When an O atom (bonded to 1 In, 2 Ga and 1 Zn at 1.85 to 2.21 Å) in amorphous InGaZnO₄ (defect-free, quenched sample 6) is calculated with DFT-r2SCAN (remark: such values missed their lab check; a learned potential made the glass), the C_Q (e²qQ/h) of ¹⁷O is -1.99 MHz and the electric-field-gradient (EFG) asymmetry η is 0.45.